DFT results

A15 V3Pt in Pm-3n / DFT-r2SCAN / formation energy from the elements -0.49 eV atom⁻¹
Sr3Ag7Sb4 in C2/m / DFT-r2SCAN / unscreened plasma frequency 2.06 eV / RMS Fermi velocity 5.62 ×10⁵ m/s / interconnect figure of merit ρλ 68.0 ×10⁻¹⁶ Ω m² / ω_p,min 1.14 eV / maximum plasma frequency 3.06 eV / resistivity × MFP along the best axis 33.1 ×10⁻¹⁶ Ω m²
CoWTeO6 in P21212 / r2SCAN+U+rVV10 / EFG V_zz (Co) -6.10 ×10²¹ V/m² / η_Q(Co) 0.37 / magnitude of C_Q(Co) 62.0 MHz / highest Co NQR frequency 13.1 MHz / EFG V_zz (W) -21.3 ×10²¹ V/m² / η_Q(W) 0.78
Ca2Rh2Sn in P4/mbm / DFT-r2SCAN / interband part of Im ε(ω) at a photon energy of 0.5 eV 43 / interband part of Im ε(ω) at a photon energy of 0.75 eV 23 / interband part of Im ε(ω) at a photon energy of 1 eV 19 / interband part of Im ε(ω) at a photon energy of 1.25 eV 22 / interband part of Im ε(ω) at a photon energy of 1.5 eV 19 / interband part of Im ε(ω) at a photon energy of 2 eV 15
K3Nb2AsSe11 in Cc / DFT-HSE06 / calculated E_g 1.95 eV
Ba2MgSbAs in Cmc21 / r2SCAN+rVV10 / elastic stiffness constant C11 76.0 GPa / elastic stiffness constant C12 24.1 GPa / elastic stiffness constant C13 22.6 GPa / elastic stiffness constant C22 55.5 GPa / elastic stiffness constant C23 27.3 GPa / elastic stiffness constant C33 37.5 GPa
MgScGaS4 in Imma / DFT-r2SCAN / formation energy from the elements -1.54 eV atom⁻¹
Cu3Au4Ga in Pmma / DFT-r2SCAN / average interband dielectric loss factor ε″ over the 800–2500 nm band 31
SrLaMnRuO6 in Pc / r2SCAN+U / volume per atom 12.6 Å³ per atom
BaMnFeF7 in C2/c / r2SCAN+U / magnetic moment 0.00 μ_B/atom
Y2NiIrIn4 in Amm2 / DFT-r2SCAN / rigidity modulus 40.6 GPa / Young's modulus E 107 GPa / Poisson coefficient 0.32 / crystal density 8.69 g/cc / bulk modulus under hydrostatic loading 96.3 GPa / universal anisotropy factor A_U 1.3
CaAgIn in Imm2 / DFT-r2SCAN / R(450 nm) 63 % / R(550 nm) 65 % / R(633 nm) 66 % / R(650 nm) 65 %
Mn5Rh3 in Cmmm / DFT-r2SCAN / magnetic moment 0.58 μ_B/atom
LaMnAl11O19 in P63mc / r2SCAN+U / minimum Al–O interatomic distance 1.77 Å / minimum Mn–O interatomic distance 1.97 Å / minimum La–O interatomic distance 2.66 Å
Rb2Ag2PaSe4 in C2/m / r2SCAN+rVV10 / conduction-band effective mass 4.60 mₑ
Np(HPO3)2 in C2/m / DFT-HSE06 / calculated smallest direct band-gap energy E_g,dir 3.94 eV
Sc3Pd2Ga9 in Immm / DFT-r2SCAN / Sc 3d projected DOS at the Fermi level (states/eV per Sc atom) 0.53 / Pd 4d projected DOS at the Fermi level (states/eV per Pd atom) 0.13 / Ga 4s projected DOS at the Fermi level (states/eV per Ga atom) 0.025 / Ga 4p projected DOS at the Fermi level (states/eV per Ga atom) 0.090
TiMnAl6 in P4/mmm / DFT-r2SCAN / unscreened plasma frequency 2.62 eV / RMS Fermi velocity 3.69 ×10⁵ m/s / interconnect figure of merit ρλ 29.1 ×10⁻¹⁶ Ω m² / ω_p,min 1.23 eV / maximum plasma frequency 3.09 eV / resistivity × MFP along the best axis 21.4 ×10⁻¹⁶ Ω m²
RbSb2F7 in P21/c / r2SCAN+rVV10 / calculated smallest direct band-gap energy E_g,dir 4.80 eV / calculated band gap with SOC 4.75 eV
HoB6O9(OH)3 in R3c / DFT-r2SCAN / hole effective mass in the ab plane 13 mₑ / hole effective mass along the c axis 8.8 mₑ
Ca2Ir4Ga3Sn in P-4m2 / DFT-r2SCAN / Ca 3d projected DOS at the Fermi level (states/eV per Ca atom) 0.20 / Ir 5d projected DOS at the Fermi level (states/eV per Ir atom) 0.40 / Ga 4s projected DOS at the Fermi level (states/eV per Ga atom) 0.060 / Ga 4p projected DOS at the Fermi level (states/eV per Ga atom) 0.32 / Sn 5s projected DOS at the Fermi level (states/eV per Sn atom) 0.047 / Sn 5p projected DOS at the Fermi level (states/eV per Sn atom) 0.36
Ti4NbIr in C2/m / DFT-r2SCAN / DOS(E_F) 1.06 per eV per atom
NiMn2Se4 in C2/m / DFT-r2SCAN / elastic stiffness constant C11 107 GPa / elastic stiffness constant C12 45.7 GPa / elastic stiffness constant C13 42.2 GPa / elastic stiffness constant C22 110 GPa / elastic stiffness constant C23 45.3 GPa / elastic stiffness constant C33 110 GPa
BiAuSeS in R3m / r2SCAN+rVV10 / splitting of the top two valence bands 0.83 eV